{"compound": "Pt3Ni3Si2", "space_group": "Pmmm", "method": "PET-OMat-S (machine-learned potential)", "formation energy from the elements [eV/atom]": -0.41}